Calculated properties

Formula; Space group; Case; Theory; Remark; Surface energy per unit area [J/m²]
MgZn2Se3; Cmc21; (110)-oriented surface; r2SCAN; -; 0.40
Cu2BeSiTe4; I-42m; (101)-oriented surface; r2SCAN+rVV10; -; 0.53
AgMn3Cl8; C2/m; (111)-oriented surface; r2SCAN+rVV10; -; 0.22
keithconnite (Pd20Te7); -; (2-1-13)-oriented surface; r2SCAN+rVV10; -; 1.22
Pr2Ni; C2/m; (100)-oriented surface, NM calculation; r2SCAN; -; 0.67
Y3InN; Pm-3m; (210) surface; r2SCAN; -; 1.49
βII-lithium iron silicate; -; (010)-oriented surface; r2SCAN; -; 0.53
Ho3Tm2S6; C2/m; (10-1)-oriented surface; r2SCAN; -; 0.67
Rb2HgAsI6; Fm-3m; (211)-oriented surface; r2SCAN+rVV10; perhaps lowered by a distortion; 0.16
CrB-type manganese monoboride; -; (130)-oriented surface; r2SCAN; -; 3.01
BaNb8O14; Pbam; (110) surface; r2SCAN; may be polar; 1.33
chalcopyrite BeGeAs2; -; (114)-oriented surface; r2SCAN; may be polar; 1.03
Ag5Au5Zn2; C2/m; (31-3)-oriented surface; r2SCAN; -; 0.92
ScTaB4; Immm; (011)-oriented surface; r2SCAN; -; 2.88
ordered TiGe1.5Si0.5; C2221; (111)-oriented surface; r2SCAN; -; 1.45
La2Bi4O9; C2; (100)-oriented surface; r2SCAN; may be polar; 0.63